DFT results

Q: What does DFT-HSE06 give for the monoclinic AgCuIn$_{2}$Te$_{2}$Se$_{2}$ (11$\bar{1}$) surface [C2, #5] (top layer Ag, then Te, from the bulk band edges)?
A: The IP is 5.39 eV.

Q: What does DFT-r2SCAN give for a neutral molybdenum monovacancy (V$_\text{Mo}$) in rhombohedral La$_{6}$MoO$_{12}$ [R$\bar{3}$, #148] (Mo-rich)?
A: The defect formation energy (no ionic relaxation) is 18.38 eV and the net moment change is 2 μB.

Task: estimate the DFT-HSE06 result for a substitutional tantalum impurity at the tungsten site (Ta$_\text{W}$) in triclinic Li$_{2}$W$_{2}$O$_{7}$ [P$\bar{1}$, #2] (site 2i at 0.19 0.95 0.84).
Answer: (+2/+1) CTL above the VBM 0.74 eV, (+2/+1) CTL below the CBM 4.37 eV, (+1/-1) CTL above the VBM 1.47 eV and (+1/-1) CTL below the CBM 3.64 eV

Q: What does DFT-HSE06 give for Sb vacancy in Sr2ZnSbP [P21/m] (remark: further charges may be stable)?
A: The (+2/+1) CTL above the VBM is 0.01 eV, the (+2/+1) CTL below the CBM is 0.98 eV, the (+1/0) CTL above the VBM is 0.96 eV and the (+1/0) CTL below the CBM is 0.03 eV.